First-principles data

We ran DD-r2SCAN on the (O_i–C_i) defect complex in 4H-silicon carbide (in its lowest form at each charge) (remark: not checked against measurements) and found that its lowest diagonal component of the elastic dipole tensor in its principal axes, for charge state +2 and a Fermi level at the valence band edge (positive if it swells the crystal) is 13.0 eV, its intermediate principal value of the elastic dipole tensor (positive = expansive) for charge state +2, Fermi level at the VBM is 15.5 eV and its P1 in the +2 charge state for EF = Ev (elastic dipole principal values ordered P1 ≥ P2 ≥ P3, positive for dilatation of the crystal) is 49.7 eV.

We ran DD-r2SCAN on P_Hf in monoclinic hafnium oxide (in its lowest form at each charge) (remark: not checked against measurements) and found that its lowest diagonal component of the elastic dipole tensor in its principal axes, for charge state -1 and a Fermi level at the valence band edge (positive if it swells the crystal) is 0.8 eV, its intermediate principal value of the elastic dipole tensor (positive = expansive) for charge state -1, Fermi level at the VBM is 8.0 eV and its P1 in the -1 charge state for EF = Ev (elastic dipole principal values ordered P1 ≥ P2 ≥ P3, positive for dilatation of the crystal) is 13.5 eV.